{"compound": "amorphous HfO2 with 6.7 OH/nm²", "system": "reaction HfCp2Cl2 → HfC10H10Cl* + Cl* (HfCp2Cl2 = dichlorobis(cyclopentadienyl)hafnium), cell footprint 1.19 nm²", "method": "r²SCAN+rVV10", "remark": "one patch of a glass that a learned potential made; the saddle covers only part of the step", "Hf–Cl separation at the saddle point for the bond that breaks [Å]": 2.49, "lower bound on the imaginary frequency of the transition state [1/cm]": 43}
{"compound": "initially bare Si(100), with buckled dimers (p(2×2)), after adding 13.5 F per nm²", "system": "one impact of a neutral 25 eV Ar atom, incident along the normal, aimed at a point 0.1 Å from the highest Si atom, on a line that passes 1.30 Å from F 0.8 Å above the top and 1.50 Å from F 0.6 Å above the top, slab at 0 K, depths below the host's highest atom, negative above it", "method": "r²SCAN molecular dynamics", "remark": "one trajectory, not a mean", "depth coordinate of the projectile at time 1.2 fs [Å]": -3.75, "depth coordinate of the projectile at time 7.1 fs [Å]": -3.10, "depth coordinate of the projectile at time 13.1 fs [Å]": -2.45, "depth coordinate of the projectile at time 19.6 fs [Å]": -1.81, "depth coordinate of the projectile at time 24.7 fs [Å]": -1.46, "depth coordinate of the projectile at time 36.4 fs [Å]": -1.33}
{"compound": "Mn_Rh at the Σ5 (310)[001] STGB of CsCl-type RhAl", "system": "area per solute atom of 0.84 nm²", "method": "r2SCAN", "remark": "not checked against measurements", "lowest segregation energy, referenced to a substitutional site in bulk RhAl (negative values favour segregation) [eV]": -0.81}
{"compound": "gas-phase dissociative electron attachment e⁻ + WO2(OEt)2 → WO2(OEt) + OEt⁻", "method": "r²SCAN-D4//ωB97X-D3(BJ)", "remark": "not checked against measurements", "reaction threshold energy from thermochemistry at 0 K [eV]": 3.04}
{"compound": "gas-phase reaction Ba(iPr-fmd)2 → Ba(iPr-fmd) + iPr-fmd", "system": "iPr-fmd: N,N'-diisopropylformamidinato", "method": "a collision-limit estimate on ωB97M-V//PBE0-D3(BJ)", "remark": "not checked against measurements", "log10 k∞ (s⁻¹), upper bound, 200 °C": -24.8, "log10 k∞ (s⁻¹), upper bound, 300 °C": -16.8, "log10 k∞ (s⁻¹), upper bound, 400 °C": -11.1}
{"compound": "amorphous SiO2 with 4.1 OH per nm²", "system": "reaction O-H* + Ru(EtCp)2 → O-Ru(EtCp)* + EtCpH (Ru(EtCp)2 = bis(ethylcyclopentadienyl)ruthenium) at a full inhibitor layer of 1,2,4-triazole (bound by triazole + OH* → C2H2N3* + H2O; 3.4 per nm²), 1.45 nm² cell, gas at 10 Pa", "method": "transition-state theory on r²SCAN+rVV10", "remark": "not checked against measurements; from a constrained structure, not a true saddle; one patch of a glass that a learned potential made; the slab has a lower form; with estimated vibrations", "log₁₀ of the Arrhenius prefactor for the surface reaction starting from the adsorbed state, in s⁻¹, at 250 °C": 11.1, "log10 of the rate constant from the adsorbed state in s⁻¹ at 250 °C": -47.7}
{"compound": "CCHCHCCHCC/Ru(10-15) adsorption system", "method": "rev-vdW-DF2", "remark": "this method missed its lab check", "ΔE_form (ref. CH4(g) and H2(g)) [eV]": 6.11}
{"compound": "a shorted capacitor of wurtzite AlN (0001) between SrO-ended SrVO3(001) electrodes", "system": "8 cation planes thick, cubic perovskite SrVO3 strained to fit the film, single domain, planes counted from the interface that the polarization points away from", "method": "r²SCAN+rVV10", "remark": "not checked against measurements; an electrode reconstructed; an interface reacted", "local density of states at the Fermi energy in cation plane 1 [per eV per cation]": 8.6e-05, "local density of states at the Fermi energy in cation plane 2 [per eV per cation]": 2.5e-05, "local density of states at the Fermi energy in cation plane 3 [per eV per cation]": 7.2e-06, "local density of states at the Fermi energy in cation plane 4 [per eV per cation]": 2e-05, "local density of states at the Fermi energy in cation plane 5 [per eV per cation]": 0.00018, "local density of states at the Fermi energy in cation plane 6 [per eV per cation]": 0.00084}
{"compound": "reaction Rh(acac)(cod)* + O* → Rh(acac)* + cyclo[CH(O)CH2CH2CHCHCH2CH2CH]* on Rh(111)", "system": "acac: acetylacetonate, cod: 1,5-cyclooctadiene", "method": "RPBE//rev-vdW-DF2", "remark": "the path may rise further; only an estimate, as no saddle converged", "E_act vs. separately adsorbed reactants [eV]": 2.66}
{"compound": "the gas-phase dissociation SrI⁺ → Sr⁺ + I", "method": "ωB97M-V//ωB97X-D3(BJ)", "remark": "not checked against measurements", "dissociation energy at 0 K [eV]": 2.93}
{"compound": "substrate-free alpha-Al2O3 film (R-3c corundum) with (01-12) orientation and 8 layers of cations", "system": "indexing cell 4.8 Å × 4.8 Å × 13.0 Å, HCl uptake of 1 per 24 Å² per side", "method": "r²SCAN+rVV10", "remark": "not checked against measurements", "bond length averaged over cation layer 1 as counted from each of the two surfaces [Å]": 1.924, "bond length averaged over cation layer 2 as counted from each of the two surfaces [Å]": 1.905, "bond length averaged over cation layer 3 as counted from each of the two surfaces [Å]": 1.894, "bond length averaged over cation layer 4 as counted from each of the two surfaces [Å]": 1.899}
{"compound": "3C-SiC", "space_group": "F-43m", "system": "Pt on Si's site, charge +2, no free-carrier scattering, 1e20 defects/cm³, 300 K, relaxation-time approximation", "method": "r²SCAN + T-matrix and Boltzmann transport", "remark": "this method missed its lab check on dopants that give free carriers; the defect's scattering is probably a little low", "phonon frequency at 50% thermal conductivity accumulation [THz]": 6.1, "phonon mean free path at 50% cumulative thermal conductivity [nm]": 95}